{"compound": "OsBa3NaO6", "space_group": "R-3c, #167", "method": "r²SCAN", "CBM effective mass [m_0]": 7.20}
{"compound": "ScCsGe2Br8", "space_group": "P-3, #147", "method": "HSE06", "computed minimum vertical gap between the valence and conduction bands [eV]": 3.59, "computed band gap with SOC [eV]": 3.42}
{"compound": "UYCl6", "space_group": "R-3, #148", "method": "r2SCAN+U", "magnetisation μ0M [T]": 0.14}
{"compound": "BaZnInGa2", "space_group": "Imm2", "method": "r²SCAN", "occupation n_5p per In atom": 2.4, "centre of gravity of the occupied In 5p states with respect to the Fermi energy [eV]": -2.97, "occupation n_4s per Ga atom": 1.3, "centre of gravity of the occupied Ga 4s states with respect to the Fermi energy [eV]": -5.92, "occupation n_4p per Ga atom": 2.5, "centre of gravity of the occupied Ga 4p states with respect to the Fermi energy [eV]": -2.68}